DFT results

SrLuCuS3 in Cmcm / HSE06 hybrid DFT / valence-band N$_v$*K* at the HSE06 level: 1.3 / hole mass m$_h$ along the lowest-mass direction with the HSE06 hybrid functional: 0.66 mₑ / HSE06 hole effective mass along the heaviest direction: 1.69 mₑ / minimum same-k energy spacing between the topmost valence band and the next near the valence band maximum in HSE06: 0.02 eV / assured hole complexity factor calculated with the HSE06 hybrid functional: 1.3 / assured hole DOS mass m$_{dh}$ calculated with the HSE06 hybrid functional: 1.12 mₑ
Y$_4$Zn$_3$In in R$\bar{3}$m, (01$\bar{1}$2) facet / r2SCAN meta-GGA / workfunction: 3.2 eV